First-principles data

cubic intermetallic Pd$_2$CuSn (#225) | r2SCAN (remark: without LO-TO splitting) | highest optical phonon frequency at Γ 178 cm⁻¹